compound  theory  remark  E^f [eV]
HfO₂ with a four-coordinated vacancy next to lanthanum under Δμ(O) = −4.15 eV conditions  VASP (HSE06 single points, Freysoldt)  Fermi level 2 eV below the conduction edge  3.46